First-principles data

ZrPd3 (Pm-3m) (on the lattice of YPd3) was studied in PET-OMAD-S (machine-learned potential), where its B0 equals 130 GPa.
Within PET-OMat-S (machine-learned potential), Sc4Pt3In (R-3m, rhombohedral) is found to have a lowest optical-branch frequency at the BZ center (negative for an imaginary mode) of -27.06 cm⁻¹.